Compound & Symmetry & System & Functional & Remark & Wavenumber of the lowest-lying optical phonon at the Brillouin zone centre (negative if imaginary) [cm⁻¹] \\
\hline
Zr2MgO5 & Cmcm, No. 63 & - & SevenNet-0 (machine-learned potential) & - & 79.29 \\
tetragonal platinum monosulfide & - & under biaxial strain of +1% in the (001) plane & GFN1-xTB (tight binding) & doubtful: it relaxed to a cell whose proportions differ from the given one's by over 8% & 76.45 \\